Simulation summary

Q: What does GGA-PBEsol give for a single Co adatom at an A step (with a square microfacet) of Al(111) (remark: the adatom is metastable, as it's lower once it enters or rearranges the surface)?
A: The energy at the lower step edge relative to the terrace is -1.523 eV.

Q: What does RPBE give for Ir/Ir(111), single adatom at an A-type step with alternating Ir and Mn edge atoms (remark: the adatom is metastable, as it's lower once it enters or rearranges the surface; the added element's arrangement is assumed)?
A: The energy at the lower step edge relative to the terrace is -1.244 eV.

Q: What does r2SCAN+rVV10 give for Rh/Rh(100), single adatom at a close-packed step (remark: the program warned about an electronic state; the slab's magnetism may be an artefact)?
A: The energy at the lower step edge relative to the terrace is -0.401 eV.

Task: estimate the r2SCAN+rVV10 result for a single Cu adatom at an A step (with a square microfacet) of fcc Co(111).
Answer: energy at the lower step edge relative to the terrace -0.556 eV